Computed values

tetragonal ScPtCu in I4mm by PBEsol (remark: without LO-TO splitting) => highest-frequency Γ mode without LO–TO splitting 260 1/cm